Formula  Theory  Shortest nearest-neighbor distance across the interface [angstrom]  Potential step due to the interface dipole [eV]
I4/mcm Ta2Ni(110) on a F-43m CdSe(110) substrate  r2SCAN+rVV10  2.55  -0.60
Pm-3m Ti3AlN(111) on C2/c SnNb2O6(100)  r2SCAN+rVV10  2.00  0.97